Computed values

According to GGA-PBEsol, Cd4PbS5 (space group C2/m) has a calculated maximum gap around the Fermi energy of 0.512 eV and a calculated energy gap between occupied and unoccupied states of 0.512 eV.
According to HSEsol, a neutral Hf antisite on the Ti site (HfTi) (site 1 of 2) in ZrTi2HfS8 (space group P2/m) (supercell of 24 atoms) has a calculated maximum gap around the Fermi energy of 0.752 eV and a calculated energy gap between occupied and unoccupied states of 0.752 eV.
At the HSE06@PBE level, a neutral Sb-on-Bi antisite in monoclinic BiSbO4 (space group C2/c) (36-atom cell) shows a calculated maximum gap around the Fermi energy of 3.468 eV and a calculated energy gap between occupied and unoccupied states of 3.468 eV.
According to PW91, Pb substituting for In (PbIn) in cubic indium mononitride (on 1 of 16 sublattice sites) has a calculated maximum gap around the Fermi energy of 0.254 eV and a calculated energy gap between occupied and unoccupied states of 0.000 eV. In the lab, undoped InN (zincblende, F-43m) shows a band gap of 0.61 eV (direct).
At the r2SCAN meta-GGA level, a neutral Al vacancy (site 4 of 4) in Al4P3Sb (space group Cm) (32-atom cell) shows a calculated maximum gap around the Fermi energy of 1.076 eV and a calculated energy gap between occupied and unoccupied states of 0.000 eV.
At the r2SCAN+rVV10 level, neutral interstitial Li (Li_i) in aluminium trichloride (AlCl3) (space group C2/m) (biaxial ε_∥ = +2.4% on (001), 32 atoms/cell) shows a calculated maximum gap around the Fermi energy of 5.596 eV and a calculated energy gap between occupied and unoccupied states of 0.000 eV.
At the HSE06@PBE level, a neutral O-site vacancy (VO) (next to 2 Al and 1 Ga) in AlGa2InO6 (space group Cm) (supercell of 30 atoms) shows a calculated maximum gap around the Fermi energy of 1.793 eV and a calculated energy gap between occupied and unoccupied states of 1.793 eV.
At the GGA-PBEsol level, Al3Y2N5 (space group R-3m) shows a calculated maximum gap around the Fermi energy of 0.515 eV and a calculated energy gap between occupied and unoccupied states of 0.515 eV.
At the GGA-PBE level, a neutral native O interstitial (O_i) in hafnium germanate (HfGeO4) (space group Cmmm) (supercell of 24 atoms) shows a calculated maximum gap around the Fermi energy of 2.243 eV and a calculated energy gap between occupied and unoccupied states of 2.243 eV.
At the PBE0@PBE level, a neutral Al antisite on the In site (AlIn) in AlInN2 (space group P3m1) (supercell of 36 atoms) shows a calculated maximum gap around the Fermi energy of 2.878 eV and a calculated energy gap between occupied and unoccupied states of 2.878 eV. As measured, Al0.5In0.5N (alloy, wurtzite, P63mc) has an optical gap of 2.56 eV (film, sputtered on sapphire, degenerate n-type 10^20-10^21 cm-3, Burstein-Moss shifted).
According to PBE0, a neutral Al-site vacancy (VAl) (site 3 of 4) in Al4GaP5 (space group Cm) (supercell of 30 atoms) (remark: doubtful: the moment doesn't fit the electron count, so bands are partly filled on this k-mesh) has a calculated maximum gap around the Fermi energy of 1.238 eV, a calculated energy gap between occupied and unoccupied states of 0.000 eV, a net μ_spin per cell of 1.5 μ_B and a max. atomic spin moment m_s of 0.304 μ_B.
At the GGA-PBEsol level, Mg2GeSiN4 (space group Pc) shows a calculated maximum gap around the Fermi energy of 3.414 eV and a calculated energy gap between occupied and unoccupied states of 3.414 eV.